With r2SCAN+SOC, we obtain for the orthorhombic GaB₂P₃(100) surface (Imm2, orthorhombic) (film thickness 10.1 Å) a calculated minimum direct band gap of 1.151 eV.
Calculations on the tetragonal Ag₂SiAs₂(110) surface (I4̄2d, tetragonal) (film thickness 9.6 Å) with sX-LDA yield a calculated minimum direct band gap of 1.410 eV.
Calculations on monoclinic Sr₂PbSnO₆ (P2₁/c, monoclinic) with HISS yield a calculated minimum direct band gap of 2.984 eV.
With HSE06@PBE, we obtain for cubic potassium hexafluoroantimonate (Fm3̄m, cubic) a calculated minimum direct band gap of 7.835 eV.
Calculations on the monoclinic KSnH(010) surface (P2₁/m, monoclinic) (film thickness 9.2 Å) with GW (G0W0@r2SCAN) yield a calculated minimum direct band gap of 1.727 eV.
Calculations on the trigonal Pb₂SnSTe₂(112̄0) surface (P3m1, trigonal) (film thickness 6.6 Å) with HSE06 hybrid DFT yield a calculated minimum direct band gap of 1.254 eV.
With r2SCAN+D4, we obtain for the (100) surface of LiSrBi (Pnma) (4.0 Å film) (remark: doubtful: the cells may differ in a second way, such as a distortion that only some of them made, so their differences needn't come from the stated change) a calculated minimum direct band gap of 1.145 eV.
With r2SCAN meta-GGA, we obtain for rhombohedral MgCd₂Zn₂Se₅ (R3m, rhombohedral) a calculated minimum direct band gap of 1.380 eV.